First-principles data

rev-vdW-DF2 run on dissociation of adsorbed cyclo[CH(O)CHCHCHCH] into adsorbed Cp and O on Ir(100) finished: length of the breaking O-C bond in the transition state = 1.92 Å, magnitude of the imaginary vibrational wavenumber at the saddle point, slab kept rigid = 376 1/cm, total net Bader charge of the adsorbed species in the TS geometry = -0.74 e, ZPE correction to the forward barrier = -0.09 eV